Calculated properties

oxygen vacancy, low-density amorphous InGaZnO4, 5.53 g/cc, number of atoms: 168, sample index: 4, Fermi level: CBM, reference: ½O2 by r2SCAN (remark: a learned potential made the glass; not checked against measurements; corrected for the glass's own relaxation) => formation energy at the most stable site (charge +2) 2.36 eV
initially clean β-Si3N4(10-10) with 13.6 Cl/nm² adsorbed, periodic surface cell, 1.32 nm² in area by r2SCAN+rVV10 (remark: a rebuilt layer, which a real surface needn't reach) => mean Bader charge before the modification (lifted surface Si bonded to 3 Cl of the added atoms) 3.20 e, mean Bader charge after the modification (lifted surface Si bonded to 3 Cl of the added atoms) 3.08 e, mean length of the intact back bonds to N before the modification (lifted surface Si bonded to 3 Cl of the added atoms) 1.619 Å, mean length of the intact back bonds to N after the modification (lifted surface Si bonded to 3 Cl of the added atoms) 1.751 Å
hydroxylated α-cristobalite SiO2(101) with 4.9 single silanols per nm², reaction O-AlEt2* + NH3 → O-AlEt(NH2)* + C2H6 (co-reactant's ligand exchange; following O-H* + AlEt3 → O-AlEt2* + C2H6; the grafted Al is bonded to one O and one OH of the surface), slab model with a 1.63 nm² lateral cell by rev-vdW-DF2//r2SCAN+rVV10 (remark: not checked against measurements) => adsorption energy before reaction (negative if bound) -0.99 eV, reaction energy (from the separated reactants to the separated products) -0.58 eV, reaction energy (from the separated reactants to the separated products, at the best site found) -1.30 eV, reaction energy (from the separated reactants to the adsorbed products, before desorption) -0.83 eV, desorption energy of the gaseous product 0.25 eV
Si(100)-(2×1):H,OH with one of each on every dimer and all OH along the same edge of the row, O atom (in Cl2MoO2; bonded to Mo, and to Si of the surface) of reacted MoO2Cl2 (inserted into a surface Si-Si bond), adsorption density 0.85 nm⁻² by r2SCAN ΔSCF on r2SCAN+rVV10 geometries (remark: not checked against measurements; other products may be lower) => initial-state part of the O 1s shift (relative to O bonded to Mo in gaseous MoO2Cl2) -0.56 eV
reaction 6 Al(CH3CH(CH2)CH3)3(g) + 1/2 [ScI3]2(g) → Al3Sc(s) + 3 Al(CH3CH(CH2)CH3)2I(g) + 12 CH3C(CH2)CH3(g) + 6 H2(g) by ωB97M(2) with measured sublimation enthalpies and rev-vdW-DF2's formation energy of the solid (remark: the same calculation in ωB97M-V missed its lab check) => reaction enthalpy at 298 K 7.80 eV
the gas-phase dissociation GeCl3Br → GeCl3 + Br by r2SCAN-D4//ωB97X-D3(BJ) (remark: not checked against measurements) => bond dissociation energy at 0 K 3.12 eV
diamond-cubic Ge (Fd-3m), interstitial C, net spin 1 μB at charge +1 and 0 μB at charge 0 by r2SCAN (remark: the spin is unsure) => mass-weighted displacement ΔQ between the charge states (+1/0) 2.45 amu^½ Å, largest displacement of an atom between the charge states (+1/0) 0.39 Å
polar o-phase (Pca21) HfO2 (101) film with 8 layers of metal ions and vacuum on both sides, polar direction c, strained +1.5% along both in-plane directions, no surface passivation by PBEsol on r2SCAN+rVV10 geometries (remark: not checked against measurements) => energy of the equally strained crystal that it was cut from relative to the bulk monoclinic (P21/c) phase without strain 76.7 meV per cation
amorphous TiO2 surface bearing 4.1 OH groups per nm², reaction MoCl5 → MoCl4* + Cl* at a full inhibitor layer of acetylacetone (enol) (bound by Hacac + OH* → C5H7O2* + H2O; 2.0 per nm²), 1.46 nm² of surface per supercell by optB88-vdW//r2SCAN+rVV10 (remark: not checked against measurements; from a constrained structure, not a true saddle; one patch of a glass that a learned potential made; the top may be a constrained point on the way into the layer) => transition-state energy (relative to the separated reactants) -1.01 eV, shift of the transition-state energy by the inhibitor (inhibited less uninhibited surface, each at its best site) 0.29 eV
rock salt GaN with Mg on 8.33% of the cation sites and Zr on 8.33% of the cation sites, stress-free, one quasi-random Ga40Mg4Zr4N48 cell by r2SCAN+rVV10 => effective coordination number of N 5.9, mean bond length of N 2.126 Å
aqueous oxidation of the Si-Si bond of Si(OSiH3)3-SiH3 (a cluster model of silicon under its native oxide) by HO2⁻, 3 extra explicit H2O, [etchant] = 1 M, multistep oxidation pathway by ωB97M-V/SMD//B3LYP-D4 (remark: this method missed its lab check; rough, as its top isn't a saddle) => gas-phase electronic part of the Gibbs energy barrier at 25 °C -56.1 kJ/mol, continuum solvation part of the Gibbs energy barrier at 25 °C 29.8 kJ/mol, zero-point part of the Gibbs energy barrier at 25 °C 6.6 kJ/mol, thermal enthalpy part of the Gibbs energy barrier at 25 °C -0.1 kJ/mol, entropic (-TΔS) part of the Gibbs energy barrier at 25 °C 56.2 kJ/mol
clean Mo(110), reaction [C5H14NSi]* + GaCl3 → Cl* + [C5H14NSi]GaCl2* at a full inhibitor layer of (dimethylamino)trimethylsilane (bound by SiMe3(NMe2) → SiC5H14N* + ½ H2; 2.0 per nm²), 1.54 nm² of surface per supercell by optB88-vdW//r2SCAN+rVV10 (remark: not checked against measurements; other bonds change too) => reaction energy (from the separated reactants to the adsorbed products) -3.98 eV
wurtzite ZnO with Mg on 33.3% of the cation sites, stress-free, one quasi-random Zn32Mg16O48 cell by r2SCAN (remark: the same calculation in r2SCAN+rVV10 missed its lab check) => optical permittivity perpendicular to c 3.63, optical permittivity along c 3.70
2H-WSe2 (P63/mmc), O on Se's site, 2H polytype, at the measured lattice, charge 0, C3v symmetry, local vibrational mode: the 2nd highest of 3, 2-fold degenerate by r2SCAN => harmonic wavenumber 486 cm-1, harmonic wavenumber (¹⁸O in place of ¹⁶O at the defect's O) 459 cm-1
bare TiSi2 (001) substrate (C54 phase), surface Ti atom (bonded to 7 Si, and to Cl of the adsorbate; 0.1 Å above the adsorbate-free surface's top heavy atom) beside reacted HCl (split into Cl (on Ti) and H (on Si and Ti)), adsorption density 0.64 nm⁻² by PBEsol ΔSCF on r2SCAN+rVV10 geometries (remark: its lab check passed, but had no case like this; the thin slab distorts; the surface is metastable, as it has a lower form; includes a rearrangement of the slab; other products may be lower) => core-level Ti 2p3/2 binding-energy shift (relative to the substrate's own line) 0.63 eV
c-[CH2CH2CH2CHCH] adsorbed on CoSi2(111) with Si termination by r2SCAN+rVV10//rev-vdW-DF2 (remark: the same calculation in rev-vdW-DF2 missed its lab check on binding energies) => harmonic free energy of adsorption at 10 Pa (200 °C) 0.32 eV, harmonic free energy of adsorption at 10 Pa (300 °C) 0.60 eV, harmonic free energy of adsorption at 10 Pa (400 °C) 0.87 eV